Calculated properties

formula & symmetry & method & remark & magnetic moment [μB/atom] \\
\hline
Co4Ni8CuZn3 & Pm-3m & r²SCAN & - & 0.68 \\
Mn$_2$Au$_2$O$_5$ & R-3m & r2SCAN+U & the magnetic order is undecided & 0.58 \\
Cs$_3$Ag$_3$Bi$_2$ & R-3m & r²SCAN & - & 0.00 \\
NiS$_2$ & P2$_1$/c & r2SCAN+rVV10 & - & 0.00 \\
SrC2 & C2/m & r²SCAN & - & 0.00 \\
CuV8O20 & C2 & r²SCAN & the magnetic order is undecided & 0.03 \\
Sn$_2$Sb$_2$O$_5$ & P2/m & r2SCAN+rVV10 & - & 0.00 \\
Ni$_{16}$O$_{15}$(OH)$_2$ & P-1 & r2SCAN+U+rVV10 & - & 0.00 \\
Ag$_5$Au$_3$Si$_2$ & Imma & r²SCAN & - & 0.00 \\
Ga$_6$B & R-3m & r²SCAN & - & 0.00 \\
Co$_2$NbSi & P2$_1$/m & r²SCAN & the magnetic order is undecided & 0.51 \\
Ir$_2$MoO$_6$ & P4$_2$/mnm & r²SCAN & - & 0.00 \\
Sr$_3$GaO$_2$ & C2/m & r²SCAN & the magnetic order is undecided & 0.02 \\
Mo5N4 & Pmmn & r²SCAN & - & 0.00 \\
YGe3N5 & Pna21 & r²SCAN & - & 0.00 \\
Ga2O & P21/c & r²SCAN & - & 0.00 \\
LiFeGe & P2$_1$/m & r²SCAN & - & 0.00 \\
CuTiO$_3$ & P-1 & r2SCAN+U & - & 0.00 \\
Cu$_4$Si$_3$ & P-4m2 & r²SCAN & - & 0.00 \\
Ho$_4$Ga$_2$AlSi$_2$ & Cm & r²SCAN & 4f moments left out & 0.00 \\
CuAuCrO$_5$ & Cmmm & r2SCAN+U & the magnetic order is undecided & 0.29 \\
Ba$_3$Zn$_2$O$_5$ & C2 & r²SCAN & - & 0.00 \\
Zn$_3$InGaN$_4$ & P6$_3$mc & r²SCAN & - & 0.00 \\
Mn3RuIr2Si3 & Amm2 & r²SCAN & - & 1.38 \\
WMo3N6 & Cm & r²SCAN & - & 0.00 \\
LuFe & Cmcm & r²SCAN & - & 0.00 \\
ZrMnAu$_2$ & P2$_1$/m & r²SCAN & - & 0.00 \\
K$_2$Cu$_3$Ni$_2$F$_{15}$ & R-3m & r2SCAN+U & - & 0.00 \\
YScMnNiIr & P21/m & r²SCAN & - & 0.00 \\
MnVO$_4$ & Imma & r2SCAN+U & - & 0.00 \\
RbKBa$_3$Fe$_4$WO$_{13}$ & P6$_3$mc & r²SCAN & - & 0.00 \\
AuF$_2$ & Immm & r²SCAN & - & 0.00 \\